{"formula": "AgCd₂GaS₄", "sg": "#31", "xc": "DFT (r2SCAN)", "lattice thermal conductivity along the most conductive direction at 300 K (BTE, r2SCAN) [W/mK]": 2.06, "lattice contribution to the thermal conductivity at 300 K (directional average, single isotope per element, r2SCAN + BTE) [W/mK]": 2.00, "four-phonon scattering rate of heat-carrying phonons normalized to their total rate at 300 K (Boltzmann equation, r2SCAN functional) [%]": 23.4, "Λ50 at 300 K (phonon BTE, r2SCAN) [nm]": 89.7, "a-axis lattice thermal conductivity at 300 K (r2SCAN, phonon BTE) [W/mK]": 2.05, "BTE-calculated b-direction phonon thermal conductivity κph at 300 K in r2SCAN [W/mK]": 1.85}